Simulation summary

adsorbed (CH₃)₂NNH₂ on W(110); rev-vdW-DF2; shortest N–W bond length between adsorbate and surface: 2.27 Å; length of the longest C-N bond within the adsorbed species: 1.49 Å; intra-adsorbate N–N bond length: 1.49 Å